Crystal & Symmetry & Theory & States at the Fermi level [per eV per atom] \\
\hline
PrNi2Sb2 & P4/nmm & r2SCAN & 0.41 \\
Ca5Pd4Ag & P4/mmm & r2SCAN & 0.31 \\
Nd2Co2SiC & Immm & r2SCAN & 0.35 \\
Ce5ON4 & Immm & r2SCAN & 0.65 \\
Y2AuAl8 & P4/mmm & r2SCAN & 0.36 \\
Ba3La3ScTe8 & R-3m & r2SCAN+rVV10 & 0.39 \\
BaIrGe2 & Cmcm & r2SCAN & 0.39 \\
Ti2FeRh2CuAl2 & P-4m2 & r2SCAN & 0.47 \\
Ti3BO & Cmcm & r2SCAN & 0.62 \\
Mg2Ag2Au3 & C2/m & r2SCAN & 0.24 \\
Sc6PdAl5 & Cmmm & r2SCAN & 0.61 \\
Sr2Au5Al & I4mm & r2SCAN & 0.43 \\
Tb2MgGe2 & P4/mbm & r2SCAN & 0.26 \\
CaAg4Al8Si & P4mm & r2SCAN & 0.27 \\
Ce2SbO2 & I4/mmm & r2SCAN & 1.35 \\
K2Pa2USe6 & C2/m & r2SCAN+rVV10 & 0.23 \\